Simulation summary

GGA-PBE gives In3Ga2AlSb6 (P3m1) (P3m1 order with 25% unlike pairs) (remark: doubtful: it includes the strain energy of another functional's geometry) an energy relative to the P3m1 order with 0% unlike pairs of 0.830 meV/atom.
SevenNet-l3i5+D3(BJ) (machine-learned potential) gives SnMgO2 (P21/m) a formation energy of -1.85 eV per atom.
GGA-PBEsol gives HfZr2TiO8 (I-4) (+2% biaxial strain in the (001) plane) a volume of 11.1 Å³ per atom.
PET-OMAD-S (machine-learned potential) predicts that Ga3B2As4Sb (R3m) (+1% biaxial strain in the (0001) plane) has a volume of 20.1 Å³ per atom.
SevenNet-l3i5 (machine-learned potential) gives Pt3NiSi4 (Pmc21) (+1.5% biaxial strain in the (001) plane, other dimensions held) an energy relative to the unstrained cell of 7.135 meV/atom and a mean in-plane stress, positive in tension of 5.055 GPa.
CHGNet 0.3.0 (machine-learned potential) predicts that HfZr3O8 (C2/m) (-3% uniaxial strain along [010]) has a volume of 13.1 Å³ per atom.
GGA-PBE gives FeNiO2 (P3m1) a volume of 9.6 Å³ per atom.
LDA gives a 2D form of In6TeS2Se3 (+1.2% biaxial strain in its plane) an electron affinity of 4.87 eV.